Simulation summary

Al6CuIr2 [P-3m1, No. 164]; rVV10; density of states within about 0.2 eV of the Fermi level 0.444 states/eV per atom
PdFe3P [Pm-3m, No. 221]; r²SCAN; volume 14.9 Å³/atom